{"compound": "c-Si", "system": "Ge(Si)-N(i) associate, charge -1, C1 symmetry, local vibrational mode: the highest of 2, an asymmetric Si-N-Si stretch", "method": "r2SCAN", "share of the mode's kinetic energy (on the defect's N)": 0.80, "share of the mode's kinetic energy (on a Si 1.64 Å from the defect's N, the higher in share of 2 such)": 0.10, "share of the mode's kinetic energy (on a Si 1.64 Å from the defect's N, the lower in share of 2 such)": 0.10, "angle of the motion from a ⟨111⟩ direction (for the defect's N) [degrees]": 2}
{"compound": "Si2N2O", "space_group": "Cmc21", "system": "vacancy of O next to interstitial H, charge -2, C1 symmetry, local vibrational mode: the only one, mainly a stretch of Si-H", "method": "r2SCAN", "share of the mode's kinetic energy (on the defect's H)": 0.97, "share of the mode's kinetic energy (on a Si 1.56 Å from the defect's H)": 0.02}
{"compound": "wurtzite ZnO", "space_group": "P6_3mc, no. 186", "system": "Al(Zn)-N(O) associate, charge 0, Cs symmetry, local vibrational mode: the 7th highest of 9, in a phonon gap", "method": "r2SCAN", "share of the mode's kinetic energy (on a Zn 1.94 Å from the defect's N, the lower in share of 2 such)": 0.07, "share of the mode's kinetic energy (on an O 1.81 Å from the defect's Al, the 3rd highest in share of 3 such)": 0.06, "angle of the motion from the c axis (for the defect's Al) [degrees]": 72}
{"compound": "monoclinic HfO2", "space_group": "P21/c", "system": "C on O's site next to Si on Hf's site, charge -2, at a 4-fold site of O, C1 symmetry, local vibrational mode: the highest of 2, mainly a stretch of O-Si", "method": "r2SCAN", "share of the mode's kinetic energy (on an O 1.67 Å from the defect's Si)": 0.74, "share of the mode's kinetic energy (on the defect's Si)": 0.14, "share of the mode's kinetic energy (on an O 1.79 Å from the defect's Si)": 0.03}